[r2SCAN+rVV10] InBNAs (P3m1), on the lattice of GaBNAs: average nearest-neighbor distance = 2.074 Å, mean distance d_avg of the 9 nearest atoms from the In site = 2.832 Å
[LDA (VWN)] CdCl2 (Pbcn): theoretical E_g = 2.2 eV [observed: CdCl2 (phase not stated): band gap = 6.7 eV (35 K, approximate, onset of interband transition above exciton peak, reflectance)]
[rev-vdW-DF2] Al2NP (P-6m2): cell volume per atom = 17 Å³/atom
[r2SCAN+rVV10] FeCo2MnNi4 (P-4m2): DOS near E_F (about ±0.2 eV) = 0.660 states/eV per atom, spin polarization near E_F = -56.79 %, highest spin magnetic moment among all atomic sites = 3.441 Bohr magnetons
[DFT (PBE)] Li2TaNbO6 (R-3), +3.6% biaxial strain in the (0001) plane, other dimensions held: average nearest-neighbor distance = 2.048 Å, shortest bond length from O to its first coordination sphere = 2.016 Å, d_max from O to its first coordination shell = 2.173 Å
[DFT-LDA] CoCuTe4 (P21/c), +3% biaxial strain in the (001) plane: theoretical E_g = 0.0 eV
[SCAN] Pb2GeSn (P-4m2): cell volume per atom = 35 Å³/atom
[DFT (PBEsol)] LaPb2NbO6 (Amm2): average electron effective mass = 0.55 m_0